With PBEsol+D3(BJ), we obtain for Zn7Se2S4Te (space group Cm, No. 8) (remark: doubtful: it includes the strain energy of another functional's geometry) an energy relative to the composition-weighted average of Zn7Se6Te and Zn7S6Te in their Imm2 forms of 4.050 meV atom⁻¹.